{"compound": "C12H12N2O2", "space_group": "P21/c", "method": "r²SCAN+rVV10", "elastic stiffness C11 [GPa]": 26.2, "elastic stiffness C12 [GPa]": 12.5, "elastic stiffness C13 [GPa]": 7.7, "elastic stiffness C22 [GPa]": 15.4, "elastic stiffness C23 [GPa]": 10.2, "elastic stiffness C33 [GPa]": 38.6}
{"compound": "AlAsTe", "space_group": "#198", "method": "r²SCAN+SOC", "SOC-induced valence-band spin splitting [meV]": 18, "conduction-band spin splitting [meV]": 4}
{"compound": "intermetallic TiIrCuGa", "space_group": "#216", "method": "r²SCAN", "DOS at the Fermi level [per eV per atom]": 0.81}
{"compound": "zirconium titanium nitride (ZrTiN)", "space_group": "#12", "method": "r²SCAN", "unscreened free-carrier plasma energy ħω_p [eV]": 2.99, "smallest principal value of unscreened ħω_p [eV]": 2.39, "lowest plasmon excitation energy [eV]": 15.26, "solar-weighted absorptance of an optically thick sample [%]": 49, "visible light transmittance of a 10 nm film [%]": 28, "bandwidth of hyperbolic dispersion [eV]": 0.00}
{"compound": "rubidium lanthanum plutonium oxide (Rb3La3PuO8)", "space_group": "#166", "method": "r²SCAN+U", "heat of formation [eV atom⁻¹]": -3.02}
{"compound": "Sr3ZnIrO6", "space_group": "C2/c", "method": "r²SCAN", "Curie temperature [K]": 25, "mean-field transition temperature T_MF [K]": 40, "Θ_CW [K]": 40, "spin wave (SW) bandwidth W_SW [meV]": 38, "spin wave stiffness D [meV Å²]": 81, "exchange stiffness coefficient [pJ/m]": 0.22}
{"compound": "ordered Rb0.5Li0.5GaBr4", "space_group": "#148", "method": "r²SCAN+rVV10", "E_above_hull [meV/atom]": 1, "cohesive energy (E_coh) [eV atom⁻¹]": 2.99, "ρ_calc [g/cc]": 4.04}
{"compound": "ordered Sr0.5Ca0.5SnBr4", "space_group": "#10", "method": "r²SCAN+rVV10 shifted to the HSE06 gap", "n_∞": 2.03, "ion-clamped dielectric constant": 4.14, "refractive index at 589 nm": 2.13, "Δn(λ → ∞)": 0.052, "double refraction for 589 nm light": 0.057, "constringence": 15}
{"compound": "HfTi2N3", "space_group": "Immm", "method": "r²SCAN", "ħω_p [eV]": 6.85, "Fermi-surface rms average of v_F [×10⁵ m/s]": 6.82, "λ × ρ_0 [×10⁻¹⁶ Ω m²]": 7.46, "minimum plasma frequency [eV]": 5.88, "highest plasma frequency ω_p in any direction [eV]": 7.80, "ρλ product along the best axis [×10⁻¹⁶ Ω m²]": 5.93}
{"compound": "CeCuOTe", "space_group": "P21/m", "method": "HSE06", "theoretical minimum direct energy gap [eV]": 2.10}
{"compound": "titanium tantalum telluride (Ti2TaTe6)", "space_group": "#12", "method": "r²SCAN+rVV10", "Ta quadrupolar coupling magnitude [MHz]": 1357, "max. NQR freq. (Ta) [MHz]": 288}
{"compound": "Sc2PBr2", "space_group": "#164", "method": "r²SCAN+rVV10", "λ at the reflectance dip [nm]": 410, "R_min at the reflectivity dip [%]": 16}
{"compound": "lithium neptunium telluride (Li8NpTe6)", "space_group": "#148", "method": "r²SCAN+rVV10", "total magnetic moment per atom [μB per atom]": 0.00}
{"compound": "rubidium cerium manganese selenide (RbCeMnSe3)", "space_group": "#63", "method": "HSE06", "theoretical minimum direct energy gap [eV]": 2.98}
{"compound": "strontium indium molybdenum oxide (Sr2InMoO6)", "space_group": "#139", "method": "HSE06", "maximum absolute site-projected moment within Mo spheres [μB]": 0.49}
{"compound": "lithium protactinium selenide (Li4Pa3Se8)", "space_group": "#166", "method": "r²SCAN+rVV10", "average electron effective mass [m0]": 40.00}
{"compound": "CuNi2(PO4)2", "space_group": "#2", "method": "r²SCAN+U", "hole mass 20° off the (010) normal [m0]": 6.0, "effective hole mass along a direction 9° from the a axis [m0]": 9.8}
{"compound": "intermetallic ZnIn2Bi", "space_group": "#123", "method": "r²SCAN+rVV10", "volume-normalised absorption cross-section of a small spherical particle in water over 400–700 nm [μm²/μm³]": 4.2, "volume-normalised absorption cross-section of a small spherical particle in water over 700–1350 nm [μm²/μm³]": 1.1}
{"compound": "Eu7H12Br2", "space_group": "#174", "method": "r²SCAN", "width of the fully spin-polarized energy window below the VBM [eV]": 3.02, "opposite-spin CBM relative to the overall CBM [eV]": 0.62}
{"compound": "calcium gallium germanide (CaGaGe)", "space_group": "#12", "method": "r²SCAN", "volume-normalised absorption cross-section of a small spherical particle in water over 400–700 nm [μm²/μm³]": 9.4, "volume-normalised absorption cross-section of a small spherical particle in water over 700–1350 nm [μm²/μm³]": 3.7}
{"compound": "Cu2Ag3Au3", "space_group": "Immm", "method": "r²SCAN", "Cu 3d orbital occupancy per atom": 9.8, "centre of gravity of the occupied Cu 3d states with respect to the Fermi energy [eV]": -2.50, "Ag 4d orbital occupancy per atom": 9.9, "centre of gravity of the occupied Ag 4d states with respect to the Fermi energy [eV]": -4.80, "Au 5d orbital occupancy per atom": 9.8, "centre of gravity of the occupied Au 5d states with respect to the Fermi energy [eV]": -4.52}
{"compound": "OsSbS", "space_group": "P21/c", "method": "r²SCAN", "DOS effective mass m_d* of the conduction band [m0]": 4.1, "electron effective density of states (Nc) at 300 K [per cm³]": 2.1e+20, "energy separation to the next conduction band [eV]": 0.00, "hole mass [m0]": 0.92, "hole density-of-states effective mass [m0]": 2.1, "effective valence band density of states (300 K) [per cm³]": 7.4e+19}
{"compound": "ZrFe2CP", "space_group": "#63", "method": "r²SCAN", "ρλ along the worst axis [×10⁻¹⁶ Ω m²]": 30.3}
{"compound": "hafnium tantalum vanadium germanide (HfTaV2Ge2)", "space_group": "#99", "method": "r²SCAN", "lightness in the CIE L*a*b* color space": 78, "CIELAB a*": 1, "CIE 1976 b* coordinate": 2, "chroma C*": 2}